Crystal	Space group	Case	Functional	Calculated E_gap [eV]	experiment
Sr2GeSiN4	No. 82	-	HSE06	4.77	-
Ba2Te2Se3S	No. 42	-	HSE06	0.00	-
1T-PtS2	-	at p = 6 GPa	HSE06+D3(BJ)	0.00	PtS2 (P-3m1) at ambient pressure: band gap 0.95 eV (layer-type structure)
NbMo	No. 227	-	LAK	0.00	-